HSE06 gives the (010) surface of Sr2YSbO6 [P21/c] (5.9 Å film) a theoretical VBM–CBM gap of 3.78 eV.
SevenNet-l3i5 (machine-learned potential) predicts that cubic La₄O [#221] has a formation energy from the elements of -1.10 eV/atom.
PBEsol gives a (1 0 0)-oriented tetragonal HfNiAs₂ surface [#129] (d_slab = 7.6 Å) a surface energy per unit area of 1.46 J/m2.
HSE06 gives a (1 0 0)-oriented tetragonal ordered Rb₀.₈K₀.₂F surface [#87] (d_slab = 8.8 Å) a theoretical direct band gap of 6.305 eV.
MS1 predicts that a neutral silicon vacancy defect (site 2 of 4) in monoclinic ordered Sn₀.₆Si₀.₄ [#8] (30-atom supercell, Si-rich conditions) (remark: doubtful: it includes the strain energy of another functional's geometry) has an E_form of 1.79 eV.
LDA predicts that Pb substituting for Ga (8-fold site) in Zr5Ga4 [P63/mcm] (1 in 16) (remark: doubtful: it includes the strain energy of another functional's geometry) has a substitution energy of 1.47 eV.
SOGGA11 gives neutral interstitial magnesium in rhombohedral Zn₄Mg₃S₅Se₂ [#160] (periodic cell with 42 atoms) a theoretical maximum bandgap in the neighbourhood of the Fermi energy of 1.057 eV and a theoretical electronic gap between occupied and empty levels of 1.057 eV.
PBEsol gives W substituting for In in L12 Pt3In [Pm-3m] (1 in 8) an electronic density of states near the Fermi level (within about 0.4 eV) of 0.563 states/eV per atom.
r2SCAN gives monoclinic Sn₆NiCo₃Y [#8] an electronic density of states near the Fermi level (within about 0.4 eV) of 0.560 states/eV per atom and an enthalpy of mixing ΔH_mix from the I-42m end members YCo₄Sn₆ and YNi₄Sn₆ of 3.758 meV per atom.
HSE06+D3 predicts that an ultrathin sheet of trigonal VCl₃ [#162] (thickness 1 layer) has a mean distance to the closest neighbouring atom of 2.382 Å, a height difference Δz between the highest and lowest atoms of 2.685 Å and a unit cell dimension a of 6.066 Å.
HSE06 predicts that a (0 0 1)-oriented tetragonal In₂IrO₆ surface [#136] (d_slab = 9.8 Å) has an ionization potential (IP) of 5.55 eV.
r2SCAN gives orthorhombic RuTa₅ [#65] a volume per atom of 17.2 Å3/atom.
PBEsol predicts that a neutral aluminum vacancy defect (site 1 of 6) in rhombohedral Al₆NiCo [#160] (32-atom cell, chemical potentials of the pure elements) has an E_form of 0.76 eV.
optB88-vdW predicts that a mercury-on-indium substitution in tetragonal AlInScY [#99] (on 1 of 8 sublattice sites) (remark: doubtful: it includes the strain energy of another functional's geometry) has a substitution energy of -0.08 eV.
r2SCAN gives a (11-20)-oriented rhombohedral NiSrSi₂ surface [#160] (d_slab = 7.8 Å) a mean distance to the closest neighbouring atom of 2.493 Å, a film thickness (nucleus to nucleus) of 6.465 Å and a closest atom–atom distance of 2.248 Å.
r2SCAN gives a neutral Bi-on-Tl antisite (site 1 of 2) in ScTl2BiSe4 [P2/m] (32-atom cell, from the pure elements) an E_form of 2.03 eV.